Computed values

rhombohedral aluminium fluoride, zinc dopant on an aluminum site (Zn_{Al})
functional: hybrid DFT (HSE06)
remark: a lower state may be missing; the host's gap may be too narrow; not checked against measurements
(1+/0) CTL above the VBM: 0.45 eV
(1+/0) CTL below the CBM: 10.08 eV
(0/1−) CTL above the VBM: 1.81 eV
(0/1−) CTL below the CBM: 8.72 eV

quartz (silica) (space group P3221, #154), fluorine-vacancy pair (F_{O}–v_{Si}), charge +1, C1 symmetry, local vibrational mode: the 2nd highest of 2 found about its light atoms, mainly a stretch of Si-F, in a phonon gap
functional: RPBE at r2SCAN's lattice
remark: its lab check passed, but had no case like this; further local modes may be missing
harmonic wavenumber for a supercell of 72 lattice sites with single-k-point sampling: 919 cm^-1

clean, 2×1-reconstructed (001) face of silicon, band of the wag of SiH2 bonded to Ge and Si (mixed with the twist of SiH2 bonded to Ge and Si; one mode per cell) at the reacting site after the step Si2H6(g) → Si2H5* + H* (at the two atoms of one dimer (bare Si and bare Ge)), computational cell 2.4 nm² in area
functional: DFT-PBEsol
remark: the product may have lower forms
harmonic frequency: 599 cm^-1

P6_3mc GaN, (0001)-oriented film, -1% biaxial strain
functional: DFT-PBEsol
remark: not checked against measurements
longitudinal acoustic velocity along c (open circuit): 8.10 km/s

gas-phase fragmentation of the WF5(SH)⁻ anion to F⁻ and neutral WF4(SH)
functional: ωB97M-V//ωB97X-D3(BJ)
remark: not checked against measurements
D(0 K): 4.15 eV

gas-phase dissociation MeSO3H⁺ → CH3SO2⁺ + OH, parent molecule: methanesulfonic acid
functional: ωB97M-V//ωB97X-D3(BJ)
remark: not checked against measurements
D(0 K): 1.65 eV

antimony replacing one host atom in the outermost plane of the rhodium (111) surface
functional: BEEF-vdW on rescaled rev-vdW-DF2 geometries
remark: the same calculation in rev-vdW-DF2 missed its lab check on pure metals
substitution energy of Sb for Rh (Sb referenced to gas-phase SbH3 minus 3/2 H2, Rh to solid Rh): -3.21 eV
segregation energy relative to the equivalent site 4.3 Å below the surface (negative if this site is favored): -1.44 eV

Cu segregant at the Ti-terminated Al(111)/TiN(111) coincidence interface, 0.90 nm² of interface per solute atom, surface cell ratio 13:12, relative rotation 16.1°, residual TiN strain -1.7% / -1.7%
functional: DFT-PBEsol
remark: the same calculation in r2SCAN missed its lab check; an idealized interface, with no sites tried inside the TiN; the fracture surfaces are metastable; a lower, rearranged form isn't counted; the conductor would break within itself first
effect of solute on work of separation, per solute atom, Rice-Wang (positive = cohesion-enhancing, negative = embrittling), Al-side fracture surface carrying the solute: 0.11 eV

a vacancy of W beside a vacancy of S in free-standing monolayer 2H-WS2
functional: r2SCAN+rVV10+SOC
remark: such values missed their lab check
(1−/2−) CTL above the VBM: 1.93 eV
(1−/2−) CTL below the CBM: -0.22 eV
charge-state transition energy E(-1/-2) on the absolute vacuum scale: -3.79 eV

germanium, nitrogen–vacancy pair (N_{Ge}–v_{Ge}), spin-polarized, total moment 1 μB at charge state 0 and 0 μB at charge state -1
functional: hybrid DFT (HSE06)
remark: the spin is unsure; depends on the cell's size; such values missed their lab check
FWHM at 0 K of the luminescence from electron capture by a centre of charge 0: 0.09 eV

homogeneous gas reaction SiHCl3 + CH3 → SiHCl2 + CH3Cl (abstraction route)
functional: PBE0-D3(BJ)//ωB97X-D3(BJ)
remark: the same calculation in ωB97M-V missed its lab check on activation energies
enthalpy of the doublet transition state relative to the separated reactants at 298 K: 115.5 kJ mol⁻¹

amorphous SiBCN with 8% H and one added Cu atom, ensemble mean over amorphous models, lowest-energy site in each
functional: HSE06 on r2SCAN geometries
remark: not checked against measurements; the glass is a bond-switching model; the guest binds to a flaw of the glass in some cells; a charge between them is left out, as it didn't stay on the guest
(1+/1−) CTL above the VBM: 1.59 eV